| Compound | Space group | System | Theory | Result |
|---|---|---|---|---|
| Al6MgO12Zn2 | P-3m1 | - | r2SCAN meta-GGA | formation energy -3.02 eV per atom |
| AgAlS2 | Pmc21 | - | r2SCAN+rVV10 | energy relative to the most stable decomposition products 19 meV/atom |
| Al3InP4 (110) | I-42m | - | r2SCAN meta-GGA | surface energy σ 0.96 J m⁻² |
| Ga(NH2)F2 | Pnma | (001) surface, against: InP | band alignment (HSE06, as a correction to r2SCAN+rVV10) | HSE06 conduction band offset relative to InP for the most stable surface 1.37 eV; E_v(InP) − E_v (HSE06, lowest-energy facet) 3.79 eV; HSE06 min(CBO, VBO) vs. InP 1.37 eV |
| Mn35Sb2O40 | P-1 | - | r2SCAN+U | B_0 137 GPa |
| FeSi2Ti | Pbam | without spin polarization | r2SCAN meta-GGA | crystallographic density D_x 5.25 g cm⁻³; cohesive energy 5.22 eV per atom; electronic DOS g(E_F) 0.62 per eV per atom |
| C3N12Sc8 | P-31m | - | HSEsol | net spin moment 0.00 Bohr magnetons per atom |
| Ir4Sb3Sn | Pmm2 | - | r2SCAN meta-GGA | net spin moment 0.00 Bohr magnetons per atom |